{"compound": "trigonal ZrPt2Se6", "space_group": "P-3m1", "system": "As substitutional on Se (As(Se)) (site 2 of 3), 1 of 24 replaced", "method": "r²SCAN+D3(BJ)", "length of lattice vector a [Å]": 3.746, "c [Å]": 16.47, "mean distance between the dopant and its 3 nearest neighbours [Å]": 2.511, "change in cell volume per atom [%]": -1.077}